First-principles data

When B_Si substitutional defect at a 30° Shockley partial with C core in SiC (#216) (Burgers vector 1/6⟨112⟩, line along ⟨110⟩, glide plane (111), core structure: glide set, with its core atoms paired along the line, one defect per 12.3 Å of line) is calculated with r2SCAN, the distance between boron and its closest atom in the bulk, charge -1 is 1.77 Å and the Löwdin charge of B in the bulk, charge state -1 is 0.10 e.